Calculated properties

Formula  Symmetry  System  Method  Remark  Formation energy [eV/atom]  lab value
Ta6FeAl2  P-62m  -  LAK  doubtful: it includes the strain energy of another functional's geometry  -0.12  -
BiSbSe2Te  R3m, No. 160  sheet, 1 layer  PET-OMat-S+D3(BJ) (machine-learned potential)  -  -0.18  -
La3Ag2Zn  P4/mmm, No. 123  -  PET-OMAD-S (machine-learned potential)  doubtful: it relaxed to a cell whose proportions differ from the given one's by over 8%  -0.35  -
VRh8  I4/mmm, No. 139  -  r²SCAN  -  -0.19  -
ScZrGe4  Amm2, No. 38  -  PBEsol  -  -0.70  -
ZnB2C8N8  P-3m1  -  LDA  doubtful: it includes the strain energy of another functional's geometry  0.27  -
Cr2FeAl  F-43m, No. 216  -  mBEEF  doubtful: it includes the strain energy of another functional's geometry  -0.02  -
CdSnZn2Te4  I-4, No. 82  -  PBEsol  -  -0.24  -
Sn5Te7  P-3m1  -  LDA  -  -0.21  -
Nb2IrPdSi2  Pmc2_1, No. 26  -  r²SCAN  -  -0.81  -
Y4ZnAl  P4/mmm, No. 123  -  PET-OMat-S (machine-learned potential)  -  -0.26  -
Ba2ZnAsSb  P2_1/m, No. 11  -  vdW-DF3-opt2  doubtful: it includes the strain energy of another functional's geometry  -0.91  -
Ca4Rh2Zn3  C2/m, No. 12  -  LDA  doubtful: it includes the strain energy of another functional's geometry  -0.35  -
WMoS2Te2  Pm, No. 6  sheet, 1 layer  TM  doubtful: it includes the strain energy of another functional's geometry  -0.55  -
TiIrGe  P-62m  -  PBEsol  -  -0.74  -
B5P2AsSb2  P1, No. 1  -  PET-MAD-S 1.6 (machine-learned potential)  -  -0.03  -
KAsSeO6  P312  -  HSE06  -  -1.13  -
Sc6SeS5  C2/m  -  r²SCAN  -  -2.09  -
AgNCO  P21/m  -  rev-vdW-DF2  -  -0.29  formation enthalpy -22.8 kcal/mol, or -0.247 eV/atom (cyanate, 298 K)
PdNb2Se5S  Cm, No. 8  -  r2SCAN+D3(BJ)  -  -0.85  -
Co2InSn2Pb  Cmmm, No. 65  -  optB88-vdW  doubtful: it includes the strain energy of another functional's geometry  0.07  -
LaRhBN  P4/nmm  -  PET-OMAD-S (machine-learned potential)  -  -1.06  -
La2WMoC3  Cm  -  HSE06  doubtful: it includes the strain energy of another functional's geometry  -0.22  -
Zn4Te3S  P-43m, No. 215  -  r2SCAN+rVV10  -  -0.61  -
La4Ir2Rh  C2/m, No. 12  -  PET-OMat-S (machine-learned potential)  -  -0.69  -
Ba2PdAg3Bi4  P-4m2  -  PBEsol  -  -0.46  -
MgAuP  P3m1  -  r²SCAN  doubtful: it includes the strain energy of another functional's geometry  -0.44  -
dinickel silicide (Ni2Si)  P4/nmm, No. 129  -  HSE06  doubtful: it includes the strain energy of another functional's geometry  -0.52  Ni2Si (δ, orthorhombic, Pnma): formation enthalpy -33.6 kcal/mol
Sr4Pd4Au4As4BiSb3  I4mm, No. 107  -  SevenNet-0 (machine-learned potential)  -  -0.61  -
BaAg2BSe4  I-42m, No. 121  -  r²SCAN  -  -0.74  -
VInGa3  R-3m  -  MACE-MPA-0 (machine-learned potential)  -  -0.05  -
TaGeTe4  Cmc2_1, No. 36  -  r2SCAN+D3(BJ)  -  -0.21  -